Simulation summary

* Ga2InAgLa [No. 5]: OFR2 average DOS within approximately ±0.4 eV of the Fermi level 0.306 states/eV per atom
* Cu2AgLi2 [No. 139]: BEEF-vdW average DOS within approximately ±0.4 eV of the Fermi level 0.288 states/eV per atom
* Ru2AlSc [No. 225]: revTPSS average DOS within approximately ±0.4 eV of the Fermi level 0.937 states/eV per atom, mixing energy relative to ScRu and AlRu in the Pm-3m structure 37.66 meV atom⁻¹
* RuFeSc2 [No. 123]: vdW-DF2 average DOS within approximately ±0.4 eV of the Fermi level 1.137 states/eV per atom, spin polarization P close to the Fermi level -55.86 %, maximum site-projected spin moment 1.379 μB
* VNbHfN3 [No. 149]: PBEsol average DOS within approximately ±0.4 eV of the Fermi level 0.474 states/eV per atom, spin polarization P close to the Fermi level -8.27 %, polycrystalline shear modulus in the Voigt-Reuss-Hill approximation 170.4 GPa, polycrystalline Young's modulus (Hill) 428.1 GPa, elastic stiffness c11 448.6 GPa, elastic stiffness c12 183.4 GPa
* In2Ba [No. 194]: HSEsol+SOC (remark: doubtful) average DOS within approximately ±0.4 eV of the Fermi level 0.096 states/eV per atom
* ZnLa2Ca [No. 123]: HISS average DOS within approximately ±0.4 eV of the Fermi level 0.725 states/eV per atom
* Ba2SrLa3Ca6 [I4mm], +3% biaxial strain in the (110) plane: vdW-DF3-opt1 average DOS within approximately ±0.4 eV of the Fermi level 1.492 states/eV per atom, energy difference ΔE with respect to the unstrained lattice 5.063 meV atom⁻¹, mean in-plane normal stress in the tension-positive convention 0.682 GPa
* CV2 [P-3m1]: PBEsol average DOS within approximately ±0.4 eV of the Fermi level 0.631 states/eV per atom, Drude plasma energy ħω_p averaged over directions 2.477 eV, in-plane Drude plasma frequency 2.436 eV, intraband plasma frequency ωp (E ∥ c) 2.556 eV, (ρλ)_avg over directions 23.55 10⁻¹⁶ Ω m², in-plane ρ0 × λ (⊥ c) 24.51 10⁻¹⁶ Ω m²
* W4CuAgAl6 [C2/m]: HSE06 average DOS within approximately ±0.4 eV of the Fermi level 0.310 states/eV per atom, polycrystalline shear modulus in the Voigt-Reuss-Hill approximation 60.34 GPa, polycrystalline Young's modulus (Hill) 160.6 GPa, Poisson's ratio (Voigt–Reuss–Hill average) 0.331, polycrystalline longitudinal sound velocity 4.921 km s⁻¹, vt (polycrystal) 2.473 km s⁻¹
* Ni3V [No. 69]: HISS average DOS within approximately ±0.4 eV of the Fermi level 0.364 states/eV per atom, ω_max(Γ) of the simulation cell 313.6 cm^-1
* SnAu4Mg [No. 216]: r2SCAN+rVV10 average DOS within approximately ±0.4 eV of the Fermi level 0.324 states/eV per atom